Formula & Space group & Functional & Result \\
\hline
Pt7Ge2Si2 & P3m1 & r2SCAN & density of states within about 0.4 eV of the Fermi energy 0.243 states/eV per atom \\
tetragonal strontium stannate & - & PBE & average electron effective mass 0.29 m_0 \\